First-principles data

| formula | space group | functional | computed electronic band gap [eV] |
|---|---|---|---|
| TiAsTe | Immm | DFT (r2SCAN) | 0.00 |